crystal & symmetry & theory & remark & E_form [eV per atom] & measured \\
\hline
orthorhombic CoPtGeSi & Pmc21 & PBEsol & - & -0.55 & - \\
wurtzite AlAs & P63mc & PBE & doubtful: it includes the strain energy of another functional's geometry & -0.48 & AlAs (F-43m): formation enthalpy -0.60279 eV/atom (298.15 K) \\